Within r²SCAN, Au4Ba3Ge4 (space group Immm, no. 71) is found to have a net magnetization of 0.00 Bohr magnetons per atom.